DFT results

Compound & Space group & Case & Method & E$_{surf}$ [J/m^2] \\
\hline
YF$_3$ (yttrium(III) fluoride) & P$\bar{3}$m1, trigonal & (10$\bar{1}$0) face, 6.8 Å film & PBEsol & 0.35 \\